monoclinic RuCo3Si8 (ruthenium cobalt silicide) in C2/m, under an applied pressure of 3 GPa / GGA-PBE / mean density of states in a window of roughly ±0.4 eV centred on EF 0.422 states/eV per atom
spinel cadmium aluminate in Fd-3m, +0.8% uniaxial strain parallel to [001] / GGA-PBEsol / mass per unit volume 5.167 g cm⁻³ / mean nearest-neighbour distance 1.966 Å / minimum first-shell coordination distance d_min of O 1.942 Å / maximum distance from O to its first-shell neighbors 2.112 Å / mean lateral strain ε_lat -0.319 %
hexagonal Gd2Au2GaSb (gadolinium gold gallium antimonide) in P-6m2 / PBE+U (remark: doubtful) / spin polarization near EF 10.52 %
In2Al3As5 in C2, -1.5% biaxial strain in the (001) plane / GGA-PBEsol / cell length a 12.84 Å / b lattice parameter 5.752 Å / lattice constant c 9.167 Å / mass per unit volume 4.662 g cm⁻³ / mean nearest-neighbour distance 2.477 Å / minimum first-shell coordination distance d_min of As 2.440 Å